First-principles data

Compound & Symmetry & System & Theory & Remark & Hole-capture cross section of the -1 charge state at 300 K, direct multiphonon process [cm²] \\
\hline
monoclinic hafnium dioxide & P2$_1$/c, no. 14 & Ti$_{\mathrm{Hf}}$-Mg$_{\mathrm{Hf}}$ complex, overall spin moment 0 μB when the defect charge is 0, 1 μB when it is -1, metastable arrangement when it is 0 & HISS + one-dimensional multiphonon theory with HSE06 coupling & may be a broken-symmetry spin state; one charge is never the lowest (negative U); the carrier changes its orbital on the way; the host also self-traps holes; from an extrapolated curve; near or past the s-wave limit, so it only shows fast capture; such values missed their lab check badly, and real capture can be far faster & 7e-13 \\